DFT results

According to GLLB-SC, BaSr$_{2}$As$_{2}$ (space group P$\bar{3}$m1, No. 164) has a calculated E$_{g}$^dir of 3.186 eV.